Ta2Co3NiSi4 (P-4m2), on the lattice of Hf2Co3NiSi4; HSE06 hybrid DFT; N(E) within ~0.2 eV of E_F 0.209 states/eV per atom; DOS spin polarization near E_F 2.75 %; largest single-site spin moment (m_max) 1.448 μB
Cu3AsSe4 (P-43m), -3% uniaxial strain along [001], other dimensions held; MVS; N(E) within ~0.2 eV of E_F 0.269 states/eV per atom
MoCo3SiGe3 (P1), at 7.5 GPa; vdW-DF-C09; N(E) within ~0.2 eV of E_F 0.791 states/eV per atom
Cu5Zn4Al (P4/mmm); r2SCAN+SOC; N(E) within ~0.2 eV of E_F 0.220 states/eV per atom
Ni3Cu2 (R-3m); AM05; N(E) within ~0.2 eV of E_F 1.160 states/eV per atom; DOS spin polarization near E_F -65.26 %; largest single-site spin moment (m_max) 0.606 μB
Ag5GaAs (P4/mmm); HSE06 hybrid DFT; N(E) within ~0.2 eV of E_F 0.261 states/eV per atom
Ga2AlN2P (P3m1), at 10 GPa; HSE06 hybrid DFT; N(E) within ~0.2 eV of E_F 0.047 states/eV per atom
NpAsTe (P4/nmm); r2SCAN meta-GGA; N(E) within ~0.2 eV of E_F 1.385 states/eV per atom; DOS spin polarization near E_F 88.51 %; largest single-site spin moment (m_max) 3.487 μB
Zr2Ir (I4/mcm); LDA (VWN); N(E) within ~0.2 eV of E_F 1.104 states/eV per atom
Co8Ru (I4/mmm); HSE06 hybrid DFT; N(E) within ~0.2 eV of E_F 0.383 states/eV per atom; DOS spin polarization near E_F -43.11 %; largest single-site spin moment (m_max) 2.120 μB
CoAgSn6 (R-3); DFT (PBEsol); N(E) within ~0.2 eV of E_F 0.496 states/eV per atom
zirconium disilicide (ZrSi2) (P6_422); DFT (PBEsol); N(E) within ~0.2 eV of E_F 0.436 states/eV per atom; arithmetic mean of the Voigt and Reuss shear moduli 102.7 GPa; Young's modulus (Voigt–Reuss–Hill average) 248.4 GPa; elastic tensor component C11 285.6 GPa; elastic tensor component C12 71.00 GPa; elastic tensor component C13 48.97 GPa [experiment: ZrSi2 (orthorhombic, Cmcm): Young's modulus 234.8 GPa]
WMoRuCu (Pmm2); r2SCAN meta-GGA; N(E) within ~0.2 eV of E_F 0.709 states/eV per atom; average Fermi velocity 4.172 10⁵ m/s
BaPdBi2 (Cmcm), on the lattice of BaNiBi2; DFT-LDA; N(E) within ~0.2 eV of E_F 0.284 states/eV per atom
In3AuAl3Ge2 (P-62m), +2.4% biaxial strain in the (10-10) plane; DFT-LDA; N(E) within ~0.2 eV of E_F 0.405 states/eV per atom
RuNiPtGa (F-43m), on the lattice of RuNiPtAl; r2SCAN meta-GGA; N(E) within ~0.2 eV of E_F 0.663 states/eV per atom; average Fermi velocity 3.327 10⁵ m/s; DOS spin polarization near E_F -31.42 %; largest single-site spin moment (m_max) 1.292 μB